Simulation summary

DFT (r2SCAN) run on Mg2Rh3Sb (space group P-3m1, No. 164) finished: product of resistivity and electron mean free path along the least favourable axis = 19.3 ×10⁻¹⁶ Ω m²
DFT (r2SCAN) run on Cu3Au2Ga (space group Cmmm, No. 65) finished: product of resistivity and electron mean free path along the least favourable axis = 9.56 ×10⁻¹⁶ Ω m²
DFT (r2SCAN) run on Y2MgS3 (space group I4/mmm, No. 139) finished: product of resistivity and electron mean free path along the least favourable axis = 341 ×10⁻¹⁶ Ω m²
DFT (r2SCAN) run on La2Pt3As (space group Fmmm, No. 69) finished: product of resistivity and electron mean free path along the least favourable axis = 62.0 ×10⁻¹⁶ Ω m²